Computed values

## YbPb₃, thin film exposing the (111) face, ca. 8 Å thick, outermost lead exchanged for palladium
DFT (r2SCAN) results
workfunction: 3.4 eV

## Cu₂MoSe₄ (space group P-42m), isolated sheet, 2-layer
DFT (LDA) results
theoretical energy gap: 0.9 eV